Compound	Case	Method	Remark	Segregation energy from a substitutional site in bulk Cu (negative if bound) (most stable site) [eV]
Zn at the Σ5 (210)[001] symmetric tilt grain boundary in fcc Cu	one solute atom per 0.86 nm²	DFT (r2SCAN)	this method missed its lab check	-0.16